BaCa3Pd [P63/mmc], (10-10) surface, 21.1 Å film
functional: r2SCAN
remark: doubtful
density of electronic states g(E) within roughly 0.2 eV on either side of the Fermi level: 0.910 states/eV per atom

Mg3RhCu2In3 [P-62m], (10-10) surface, 13.1 Å film
functional: BLYP
remark: doubtful
density of electronic states g(E) within roughly 0.2 eV on either side of the Fermi level: 0.373 states/eV per atom

Ag4Cu, (001) film, about 9 Å thick ({111} on the underlying cubic axes), with Au for the outermost Ag
functional: HSE06
density of electronic states g(E) within roughly 0.2 eV on either side of the Fermi level: 0.243 states/eV per atom

Rh2Pt [Pnma], (100) surface, 5.4 Å film
functional: HSE06
density of electronic states g(E) within roughly 0.2 eV on either side of the Fermi level: 1.232 states/eV per atom